Relaxed structures from a DFT study of these cases:
- an In dangling bond (backed by two P and one O) with Si in place of the In near the interface of Al2O3 on In-terminated InP(001)
- an In dangling bond (backed by two P and one O) near the interface of Al2O3 on In-terminated InP(001)

They can include metastable forms and reference structures, such as a clean host or a free molecule. Learned potentials proposed many of the starting structures, and made any amorphous part.

A periodic cell (Al58HIn55O98P48Si, charge -1, net moment 1 μB), relaxed in HSE06:
261
Lattice="11.8136 0 0 0 11.8136 0 0.3338 0.4991 31.6408" pbc="T T T"
In 6.435 5.699 0.022
In 0.504 0.143 0.065
O 7.855 10.824 0.093
In 8.987 3.063 0.15
In 2.743 3.316 0.229
In 11.502 6.308 0.168
In 6.069 0.044 0.427
In 8.916 9.231 0.875
In 2.93 9.11 0.992
P 4.518 4.743 1.57
P 7.422 1.778 1.704
P 10.295 4.654 1.696
P 1.541 1.716 1.821
P 1.364 7.425 1.844
P 7.323 7.484 1.766
P 10.632 10.778 1.851
P 4.554 10.646 2.041
In 8.975 0.313 3.206
In 11.83 3.208 3.184
In 5.911 3.275 3.152
In 3.072 6.087 3.218
In 8.858 6.103 3.251
In 0.045 9.123 3.309
In 2.981 0.34 3.383
In 5.986 8.996 3.358
P 4.546 1.786 4.741
P 10.379 1.787 4.744
P 1.553 4.634 4.68
P 7.397 4.652 4.737
P 10.369 7.593 4.71
P 7.507 10.579 4.678
P 4.434 7.595 4.778
P 1.555 10.571 4.786
In 6.009 0.235 6.167
In 11.856 0.268 6.193
In 3.017 3.205 6.211
In 8.905 3.224 6.229
In 0.086 6.139 6.159
In 5.96 6.139 6.227
In 8.937 9.103 6.195
In 3.014 9.111 6.265
P 1.542 1.724 7.673
P 7.451 1.713 7.677
P 4.486 4.669 7.692
P 10.419 4.697 7.673
P 1.525 7.611 7.682
P 7.446 7.642 7.67
P 4.522 10.599 7.676
P 10.398 10.586 7.667
In 8.948 6.186 9.148
In 11.864 9.104 9.145
In 8.932 0.248 9.155
In 3.024 0.252 9.153
In 5.977 3.193 9.153
In 11.893 3.212 9.157
In 3.016 6.147 9.157
In 5.977 9.111 9.164
P 4.503 1.726 10.624
P 10.419 1.724 10.613
P 1.554 4.688 10.645
P 7.471 4.689 10.59
P 4.505 7.607 10.618
P 1.525 10.583 10.602
P 7.449 10.595 10.624
P 10.405 7.653 10.653
In 11.874 0.239 12.114
In 5.99 0.268 12.113
In 3.049 3.211 12.113
In 8.957 3.233 12.072
In 6.009 6.144 12.103
In 11.895 6.17 12.127
In 2.985 9.074 12.05
In 8.918 9.143 12.126
P 1.555 1.731 13.543
P 7.483 1.781 13.539
P 4.472 10.539 13.472
P 4.583 4.637 13.593
P 10.432 4.67 13.574
P 7.465 7.631 13.578
P 1.537 7.665 13.612
P 10.334 10.659 13.611
In 3.042 12.024 14.948
In 3.076 6.131 14.989
In 8.975 6.161 15.048
In 5.973 9.162 14.994
In 8.882 0.376 15.144
In 6.046 3.15 15.143
In 11.886 3.167 15.069
In 11.77 9.128 15.058
P 1.673 4.608 16.433
P 1.404 10.731 16.423
P 4.678 1.433 16.456
P 4.593 7.559 16.473
P 7.253 10.768 16.461
P 7.677 4.591 16.621
P 10.46 7.548 16.598
P 10.346 1.891 16.676
In 8.771 9.119 17.542
In 3.061 2.874 17.645
In 2.782 8.911 17.55
Si 9.559 3.785 17.825
In 6.368 6.359 17.955
In 0.197 5.849 18.105
In 0.245 0.493 18.175
O 1.298 7.661 18.371
In 5.987 0.294 18.535
O 7.25 8.074 18.575
O 1.456 2.079 18.751
O 7.701 1.078 19.192
O 4.411 3.244 19.165
O 2.532 9.918 19.339
O 8.575 10.12 19.396
O 3.457 5.965 19.668
O 4.181 0.585 19.77
O 5.518 10.144 19.801
O 0.64 4.651 19.869
Al 1.055 8.568 19.854
Al 7.051 9.245 19.907
Al 4.613 4.748 19.998
O 6.108 5.734 19.963
O 11.271 9.319 20.033
O 11.46 11.783 20.065
Al 1.075 2.964 20.218
Al 3.829 10.717 20.275
Al 10.017 10.658 20.334
Al 4.313 2.154 20.747
O 11.801 7.106 20.778
Al 7.909 1.349 20.898
O 11.378 2.472 20.988
O 6.189 2.121 21.124
Al 3.109 6.744 21.142
O 2.266 8.238 21.145
O 2.543 2.92 21.214
O 9.499 0.444 21.358
Al 0.425 5.555 21.356
O 7.113 8.193 21.384
Al 6.182 6.654 21.526
O 8.487 3.044 21.641
O 4.719 3.974 21.594
Al 10.862 8.409 21.6
O 9.481 9.638 21.722
Al 11.323 0.789 21.773
O 3.104 10.617 21.984
Al 10.208 3.257 22.096
Al 6.678 3.621 22.091
O 2.093 5.603 22.109
O 4.538 6.872 22.163
O 7.268 11.918 22.16
O 10.871 4.913 22.329
O 4.222 1.146 22.361
O 1.186 0.893 22.543
O 6.904 5.393 22.547
Al 3.032 4.045 22.582
Al 2.117 9.221 22.617
O 9.766 7.405 22.658
Al 8.365 8.584 22.718
O 0.298 9.093 22.712
Al 5.913 1.047 22.788
Al 8.913 11.471 23
Al 2.798 12.105 22.993
O 10.812 11.488 23.253
O 10.916 2.335 23.444
O 6.469 2.65 23.553
Al 10.204 6.008 23.613
O 1.563 3.711 23.765
O 2.843 8.085 23.802
Al 0.967 2.033 23.937
O 4.092 4.733 23.872
O 8.452 9.972 23.921
Al 3.767 6.542 23.962
Al 11.753 10.257 24.013
O 7.515 7.685 24.054
O 8.772 1.084 24.157
Al 7.223 5.971 24.227
O 1.763 10.331 24.264
O 8.904 5.176 24.442
O 2.728 1.218 24.54
O 6.083 0.425 24.591
O 11.661 6.345 24.585
Al 7.273 1.716 24.779
Al 1.126 5.082 24.864
O 5.22 6.795 24.92
Al 10.225 1.627 25.08
Al 8.104 8.941 25.328
Al 2.359 8.96 25.257
O 12.006 1.425 25.404
Al 4.981 4.619 25.396
O 6.737 4.761 25.42
O 2.557 5.925 25.397
O 10.955 9.562 25.426
O 6.295 9.559 25.631
O 9.387 7.588 25.771
Al 8.457 4.114 25.905
Al 11.312 7.76 25.869
Al 3.644 1.418 26.044
O 10.142 3.305 25.991
O 4.545 3.001 26.132
Al 5.353 8.143 26.075
Al 6.027 11.25 26.059
O 7.759 2.483 26.235
O 1.199 8.302 26.385
O 3.68 8.746 26.384
O 9.685 0.461 26.501
O 0.977 4.281 26.456
O 4.527 11.846 26.751
O 8.548 9.715 26.923
Al 10.223 10.516 26.886
Al 0.708 0.978 26.985
O 4.452 5.338 27.046
Al 2.568 5.084 27.137
Al 11.359 3.583 27.243
O 11.053 6.536 27.2
Al 9.29 6.64 27.246
O 12.025 11.179 27.244
O 2.346 1.445 27.298
O 6.519 7.457 27.28
O 8.607 5.044 27.445
O 6.891 12.079 27.422
Al 8.381 1.288 27.583
Al 2.557 8.083 27.754
Al 4.763 3.655 27.887
O 11.507 1.993 28.052
O 1.892 6.422 28.117
Al 5.51 6.325 28.29
Al 7.64 8.848 28.277
O 3.019 3.793 28.368
O 10.791 9.426 28.425
Al 5.347 12.196 28.529
O 4.841 2.092 28.634
Al 12.052 6.129 28.553
O 4.117 7.556 28.56
O 6.121 4.625 28.652
O 8.821 7.464 28.678
O 6.099 9.679 28.695
O 8.53 2.679 28.751
O 11.637 4.428 28.823
Al 0.38 10.376 28.772
Al 3.023 1.929 28.924
Al 7.846 4.251 28.91
O 1.968 9.531 28.859
O 9.174 12.131 29.047
O 3.655 11.953 29.329
Al 10.627 1.223 29.415
Al 5.147 8.55 29.59
Al 10.003 8.398 29.678
O 11.456 7.1 29.815
O 8.479 9.54 29.778
O 11.764 11.716 29.906
O 6.064 7.073 29.966
Al 2.999 10.511 29.963
Al 7.992 11.199 29.972
O 6.409 12.055 30.023
O 1.714 2.15 30.148
Al 0.547 3.492 30.17
O 8.09 4.821 30.628
O 10.882 2.491 30.724
O 4.138 9.379 30.719
H 4.268 3.05 30.859
O 1.263 4.729 31.202
O 10.378 8.446 31.432
O 2.104 10.854 31.43

A periodic cell (Al58HIn55O98P48Si, charge -2), relaxed in HSE06:
261
Lattice="11.8136 0 0 0 11.8136 0 0.3338 0.4991 31.6408" pbc="T T T"
In 6.425 5.706 0.023
In 0.5 0.15 0.07
In 8.983 3.071 0.148
O 7.833 10.824 0.094
In 2.741 3.319 0.231
In 11.507 6.309 0.171
In 6.06 0.06 0.428
In 8.906 9.234 0.864
In 2.925 9.121 0.989
P 4.513 4.749 1.569
P 7.419 1.788 1.702
P 10.291 4.66 1.694
P 1.537 1.721 1.821
P 1.364 7.433 1.842
P 7.316 7.49 1.761
P 10.623 10.783 1.841
P 4.547 10.656 2.039
In 8.973 0.321 3.205
In 11.827 3.215 3.186
In 5.91 3.286 3.154
In 3.07 6.096 3.22
In 8.854 6.112 3.248
In 0.039 9.134 3.304
In 2.976 0.347 3.388
In 5.982 9.005 3.356
P 4.544 1.795 4.735
P 10.377 1.794 4.741
P 1.552 4.642 4.674
P 7.395 4.663 4.733
P 10.365 7.604 4.701
P 7.505 10.587 4.67
P 4.433 7.604 4.774
P 1.55 10.577 4.781
In 6.009 0.245 6.166
In 11.855 0.276 6.198
In 3.018 3.214 6.213
In 8.906 3.236 6.229
In 5.96 6.15 6.231
In 0.084 6.15 6.153
In 8.935 9.114 6.195
In 3.01 9.119 6.266
P 1.545 1.732 7.668
P 7.452 1.724 7.666
P 4.487 4.677 7.688
P 10.42 4.712 7.662
P 1.521 7.617 7.675
P 7.446 7.654 7.665
P 4.521 10.61 7.663
P 10.396 10.595 7.663
In 11.86 9.11 9.148
In 3.03 0.26 9.156
In 8.933 0.264 9.157
In 5.983 3.202 9.157
In 11.897 3.23 9.154
In 3.012 6.153 9.159
In 8.951 6.2 9.152
In 5.975 9.127 9.164
P 4.515 1.729 10.618
P 10.419 1.749 10.596
P 1.561 4.689 10.644
P 7.478 4.699 10.582
P 4.502 7.619 10.6
P 1.527 10.589 10.587
P 7.443 10.617 10.613
P 10.402 7.665 10.654
In 6 0.284 12.137
In 11.88 0.261 12.095
In 3.063 3.207 12.125
In 8.966 3.25 12.085
In 6.005 6.155 12.093
In 11.896 6.172 12.134
In 2.982 9.077 12.051
In 8.909 9.169 12.128
P 1.577 1.709 13.533
P 4.467 10.549 13.464
P 7.495 1.802 13.551
P 4.601 4.641 13.579
P 10.443 4.675 13.582
P 1.538 7.67 13.6
P 7.443 7.657 13.554
P 10.322 10.713 13.575
In 3.072 6.113 14.983
In 8.966 6.203 15.028
In 5.939 9.161 15.005
In 11.747 9.169 15.008
In 3.043 12.002 14.988
In 11.918 3.147 15.068
In 8.914 0.422 15.18
In 6.076 3.188 15.171
P 4.702 1.442 16.449
P 1.692 4.591 16.424
P 1.416 10.665 16.432
P 7.235 10.796 16.433
P 4.573 7.539 16.471
P 10.454 7.614 16.524
P 7.735 4.617 16.624
P 10.389 1.919 16.712
In 8.753 9.132 17.479
In 3.066 2.866 17.636
In 2.716 8.786 17.634
In 6.384 6.358 17.923
In 11.688 5.548 18.006
Si 9.434 3.658 18.092
In 0.278 0.448 18.158
O 1.183 7.516 18.357
In 6.029 12.101 18.517
O 7.264 8.07 18.562
O 1.489 2.026 18.771
O 7.732 1.079 19.193
O 4.415 3.253 19.162
O 2.791 9.98 19.24
O 8.609 10.104 19.366
O 3.49 5.982 19.651
O 4.263 0.617 19.778
O 5.642 10.203 19.848
O 0.677 4.587 19.917
Al 0.803 8.222 19.873
Al 7.107 9.234 19.9
Al 4.632 4.756 19.981
O 6.131 5.733 19.951
O 11.19 9.215 20.069
O 11.488 11.697 20.061
Al 1.108 2.913 20.235
Al 10.014 10.622 20.326
Al 3.943 10.742 20.261
Al 4.346 2.162 20.74
Al 7.932 1.348 20.895
O 11.699 7.021 20.898
O 11.404 2.415 21.01
O 6.214 2.129 21.134
Al 3.106 6.759 21.109
O 2.174 8.216 21.052
O 2.575 2.888 21.236
O 9.52 0.427 21.345
Al 0.437 5.474 21.383
O 7.124 8.18 21.39
Al 6.183 6.649 21.506
O 4.739 3.986 21.585
Al 11.352 0.724 21.734
O 8.505 3.028 21.67
Al 10.798 8.398 21.677
O 9.438 9.654 21.757
O 3.129 10.598 21.964
Al 10.227 3.212 22.106
Al 6.701 3.623 22.092
O 2.119 5.606 22.111
O 4.535 6.896 22.139
O 7.292 11.929 22.172
O 4.243 1.132 22.367
O 10.869 4.872 22.36
O 1.195 0.864 22.544
Al 2.095 9.216 22.533
Al 3.054 4.039 22.571
O 6.909 5.402 22.55
O 9.716 7.403 22.717
O 0.278 9.082 22.728
Al 5.932 1.055 22.783
Al 8.318 8.591 22.751
Al 8.926 11.458 22.993
Al 2.815 12.084 22.985
O 10.822 11.48 23.247
O 10.931 2.349 23.485
O 6.484 2.66 23.561
Al 10.201 5.982 23.615
O 2.815 8.08 23.743
O 1.57 3.706 23.756
Al 0.97 2.022 23.927
O 4.098 4.739 23.86
Al 3.753 6.544 23.918
O 8.437 9.979 23.949
Al 11.767 10.264 24.021
O 7.477 7.695 24.093
O 8.792 1.074 24.165
Al 7.229 5.971 24.228
O 1.77 10.341 24.244
O 2.734 1.216 24.533
O 8.898 5.177 24.462
O 6.096 0.433 24.596
O 11.654 6.337 24.586
Al 7.294 1.715 24.772
Al 1.126 5.074 24.852
O 5.184 6.791 24.919
Al 10.237 1.635 25.087
Al 2.355 8.952 25.208
O 12.018 1.421 25.412
Al 4.969 4.66 25.393
O 6.729 4.779 25.435
O 2.553 5.923 25.385
Al 8.095 8.948 25.351
O 10.955 9.573 25.43
O 6.288 9.572 25.653
O 9.382 7.601 25.785
Al 8.449 4.118 25.916
Al 11.307 7.763 25.86
Al 3.643 1.437 26.035
O 10.137 3.308 26.011
O 4.528 3.032 26.131
Al 5.347 8.145 26.061
Al 6.027 11.267 26.063
O 7.756 2.485 26.236
O 3.672 8.754 26.347
O 1.2 8.305 26.355
O 9.69 0.47 26.518
O 0.976 4.286 26.454
O 4.531 11.872 26.756
O 8.55 9.725 26.941
Al 10.226 10.524 26.888
Al 0.714 0.984 26.991
Al 2.562 5.097 27.128
O 4.442 5.361 27.054
Al 11.363 3.588 27.246
O 11.053 6.546 27.202
O 2.35 1.458 27.299
Al 9.289 6.646 27.252
O 6.516 7.47 27.278
O 12.026 11.187 27.251
O 6.891 12.086 27.434
O 8.603 5.054 27.453
Al 8.38 1.297 27.588
Al 2.555 8.102 27.724
Al 4.755 3.675 27.881
O 11.514 2 28.061
O 1.893 6.441 28.106
Al 5.503 6.341 28.286
Al 7.648 8.854 28.289
O 3.011 3.811 28.371
O 10.797 9.429 28.43
O 4.117 7.59 28.54
Al 5.345 12.223 28.528
O 4.839 2.116 28.635
O 6.115 4.64 28.65
Al 12.057 6.14 28.55
O 8.822 7.468 28.689
O 6.121 9.69 28.727
O 8.518 2.689 28.756
O 11.641 4.439 28.823
O 1.972 9.545 28.848
Al 0.381 10.383 28.776
Al 3.022 1.947 28.923
Al 7.837 4.262 28.913
O 9.167 12.143 29.061
O 3.656 11.969 29.33
Al 10.626 1.228 29.418
Al 5.144 8.562 29.591
Al 10.011 8.403 29.684
O 11.462 7.105 29.818
O 8.494 9.547 29.79
O 11.762 11.722 29.91
O 6.045 7.076 29.968
Al 2.999 10.523 29.957
Al 7.976 11.203 29.97
O 6.401 12.076 30.025
O 1.714 2.16 30.15
Al 0.546 3.5 30.169
O 8.082 4.831 30.63
O 10.881 2.5 30.723
O 4.133 9.39 30.717
H 4.267 3.052 30.863
O 1.263 4.736 31.203
O 10.385 8.447 31.437
O 2.099 10.862 31.422
